RPBE gives Al at the Σ13 (31-40)[0001] symmetric tilt grain boundary in hcp Ru (one solute atom per 0.83 nm²) (remark: the same calculation in r2SCAN missed its lab check) a segregation energy at the most stable site, relative to a substitutional site in bulk Ru (negative = favorable segregation) of -0.69 eV.
DFT (r2SCAN) gives Co at the Ru(0001)/O-terminated α-quartz SiO2(0001) coincidence interface (substituting on the most open Ru site, one solute atom per 0.82 nm², matched at 13:4 surface cells, rotated by 13.9°, SiO2 strained by -0.9% and -0.9%) (remark: not checked against measurements; an idealized interface, with no sites tried inside the SiO2) a segregation energy relative to a substitutional site in bulk Ru (negative = favorable segregation) of -0.51 eV.